Calculated properties

TaNb$_{5}$ (space group C2/m); r2SCAN; ⟨d⟩ from the Ta site to its 14 NNs: 3.047 angstrom